{"compound": "rubidium silver tin oxide Rb3AgSnO5", "space_group": "P-1", "method": "a learned potential, which relaxed it where DFT didn't", "MLIP-relaxed volume [Å³ per atom]": 19.87, "ΔEf (MLIP-only relaxation) [eV per atom]": -1.355, "distance to the convex hull for the structure optimised solely with a machine-learnt potential [meV/atom]": 43}
{"compound": "scandium magnesium ruthenium hydride Sc2MgRu2H12", "space_group": "R3m", "method": "the learned potential PET-MAD, at its own relaxed structure and not DFT's", "MLIP-relaxed volume [Å³ per atom]": 8.46, "ΔEf (MLIP-only relaxation) [eV per atom]": -0.488, "distance to the convex hull for the structure optimised solely with a machine-learnt potential [meV/atom]": -90}
{"compound": "rubidium disilicate (Rb2Si2O5)", "space_group": "Cccm", "method": "the learned potential PET-MAD, at its own relaxed structure and not DFT's", "MLIP-relaxed volume [Å³ per atom]": 17.84, "ΔEf (MLIP-only relaxation) [eV per atom]": -2.666, "distance to the convex hull for the structure optimised solely with a machine-learnt potential [meV/atom]": 60}
{"compound": "Rb3CuSnO5", "space_group": "P-1", "method": "a learned potential, which relaxed it where DFT didn't", "MLIP-relaxed volume [Å³ per atom]": 19.09, "ΔEf (MLIP-only relaxation) [eV per atom]": -1.514, "distance to the convex hull for the structure optimised solely with a machine-learnt potential [meV/atom]": 45}
{"compound": "thallium mercury oxide TlHgO", "space_group": "C2/m", "method": "the learned potential PET-MAD, at its own relaxed structure and not DFT's", "MLIP-relaxed volume [Å³ per atom]": 24.27, "ΔEf (MLIP-only relaxation) [eV per atom]": -0.525, "distance to the convex hull for the structure optimised solely with a machine-learnt potential [meV/atom]": -7}
{"compound": "sodium copper iron oxide NaCuFe2O4", "space_group": "P2_1", "method": "a learned potential, which relaxed it where DFT didn't", "MLIP-relaxed volume [Å³ per atom]": 14.12, "ΔEf (MLIP-only relaxation) [eV per atom]": -1.472, "distance to the convex hull for the structure optimised solely with a machine-learnt potential [meV/atom]": 104}
{"compound": "TaNF", "space_group": "Pmmn", "method": "the learned potential PET-MAD, at its own relaxed structure and not DFT's", "MLIP-relaxed volume [Å³ per atom]": 13.12, "ΔEf (MLIP-only relaxation) [eV per atom]": -2.033, "distance to the convex hull for the structure optimised solely with a machine-learnt potential [meV/atom]": 139}
{"compound": "MnFeGeO5", "space_group": "C2/c", "method": "a learned potential, which relaxed it where DFT didn't", "MLIP-relaxed volume [Å³ per atom]": 11.76, "ΔEf (MLIP-only relaxation) [eV per atom]": -1.861, "distance to the convex hull for the structure optimised solely with a machine-learnt potential [meV/atom]": 77}
{"compound": "Li9Fe2Pd9 intermetallic", "space_group": "P4mm", "method": "a learned potential, which relaxed it where DFT didn't", "MLIP-relaxed volume [Å³ per atom]": 12.88, "ΔEf (MLIP-only relaxation) [eV per atom]": -0.334, "distance to the convex hull for the structure optimised solely with a machine-learnt potential [meV/atom]": 31}
{"compound": "Li2Pd3As2O10", "space_group": "P-1", "method": "the learned potential PET-MAD, at its own relaxed structure and not DFT's", "MLIP-relaxed volume [Å³ per atom]": 11.87, "ΔEf (MLIP-only relaxation) [eV per atom]": -1.006, "distance to the convex hull for the structure optimised solely with a machine-learnt potential [meV/atom]": 219}
{"compound": "calcium zirconium germanide CaZrGe", "space_group": "P4/nmm", "method": "the learned potential PET-MAD, at its own relaxed structure and not DFT's", "MLIP-relaxed volume [Å³ per atom]": 24.47, "ΔEf (MLIP-only relaxation) [eV per atom]": -0.648, "distance to the convex hull for the structure optimised solely with a machine-learnt potential [meV/atom]": 118}
{"compound": "Cs5AuSn4", "space_group": "I-4", "method": "a learned potential, which relaxed it where DFT didn't", "MLIP-relaxed volume [Å³ per atom]": 46.42}
{"compound": "TlBiFeO3Cl", "space_group": "P4/nmm", "method": "a learned potential, which relaxed it where DFT didn't", "MLIP-relaxed volume [Å³ per atom]": 16.71, "ΔEf (MLIP-only relaxation) [eV per atom]": -1.264, "distance to the convex hull for the structure optimised solely with a machine-learnt potential [meV/atom]": 87}
{"compound": "Sc2PtSn2", "space_group": "P4/mbm", "method": "a learned potential, which relaxed it where DFT didn't", "MLIP-relaxed volume [Å³ per atom]": 20.82, "ΔEf (MLIP-only relaxation) [eV per atom]": -0.741, "distance to the convex hull for the structure optimised solely with a machine-learnt potential [meV/atom]": 198}
{"compound": "cesium tin iodide (CsSnI3)", "space_group": "Pnma", "method": "a learned potential, which relaxed it where DFT didn't", "MLIP-relaxed volume [Å³ per atom]": 42.58, "ΔEf (MLIP-only relaxation) [eV per atom]": -0.996, "distance to the convex hull for the structure optimised solely with a machine-learnt potential [meV/atom]": 73}
{"compound": "lithium aluminum tantalum oxide Li2AlTaO5", "space_group": "P4/nmm", "method": "the learned potential PET-MAD, at its own relaxed structure and not DFT's", "MLIP-relaxed volume [Å³ per atom]": 10.81, "ΔEf (MLIP-only relaxation) [eV per atom]": -2.912, "distance to the convex hull for the structure optimised solely with a machine-learnt potential [meV/atom]": 51}